low-density non-crystalline InGaZnO$_{4}$ (mass density 5.24 g/cm³), Zn atom (neighbours O at 1.93, 1.96, 1.96 and 2.11 Å; nearest metal Ga at 2.93 Å), pristine, quenched model 8; r2SCAN ΔSCF (remark: not checked against measurements; a learned potential made the glass); Zn 2p chemical shift in binding energy, referenced to the average of all Zn sites in the defect-free film: 0.02 eV